Calculated properties

1. Mn2RuInN (P4/mmm): DFT-LDA net spin moment 0.5 μ_B/atom
2. MgCo6GaC2 (Fm-3m): DFT (PBEsol) net spin moment 0.1 μ_B/atom
3. Co2Cu2Ni (P-1): r2SCAN meta-GGA net spin moment 0.9 μ_B/atom
4. Ti2ZrMoS8 (P2/m), -2.25% uniaxial strain along [100]: HSE06 hybrid DFT net spin moment 0.2 μ_B/atom
5. spinel Ni2GeO4: DFT-LDA net spin moment 0.6 μ_B/atom
6. Mn2Zr2CGe2 (I4/mmm): MS0 net spin moment 0.8 μ_B/atom
7. Co7Ni (I4/mmm): r2SCAN meta-GGA net spin moment 1.7 μ_B/atom
8. W2V2Se3Te5 (P3m1): rev-vdW-DF2 net spin moment 0.1 μ_B/atom
9. La6IrO12 (R-3), +3% (0001) biaxial strain: HSE06 hybrid DFT net spin moment 0.2 μ_B/atom
10. Ba3FeSn2O9 (P-3m1), at p = 10 GPa: HSE06 hybrid DFT net spin moment 0.3 μ_B/atom
11. MoCo2Al (Fm-3m), parallel (FM) spin order: DFT (PBEsol) net spin moment 0.6 μ_B/atom
12. Al5MoRh4 (P4/mmm): LDA (VWN) net spin moment 0.0 μ_B/atom